Simulation summary

compound; symmetry; method; absolute value of eQV_zz/h at the gold nucleus [MHz]; highest zero-field quadrupole resonance frequency of the Au nuclei [MHz]
hexagonal Y3Rh2AuZn3; #189; r²SCAN; 172; 86.2